Task: estimate the r2SCAN+D3 result for trigonal CaO₂H₂ [P3̄m1].
Answer: unit-cell parameter a 3.567 Å and c-axis lattice parameter 4.766 Å
In the lab, CaO2H2 (P-3m1) shows a = 3.585, c = 4.895 Å (portlandite).

Q: What does vdW-DF-cx give for CaB6 [Pm-3m]?
A: The unit-cell parameter a is 4.141 Å.
When it is measured, a = 4.16 Å (CaB6 type).